4H-silicon carbide, pair made of vanadium on the silicon site and fluorine on the carbon site, 4H polytype, charge -1, spin 3/2, on the hexagonal site of Si and the quasi-cubic site of C, about Cs symmetry, nucleus: Si with 4 C at 1.84 to 1.91 Å, 3.17 Å from the atom with the most spin, mean of 2 alike by HSE06 → Voronoi spin population of the atom 0.011 electrons, spin-up minus spin-down s occupation in the atom's PAW sphere 0.003 electrons, p-projected spin magnetization within the atom's PAW sphere 0.005 electrons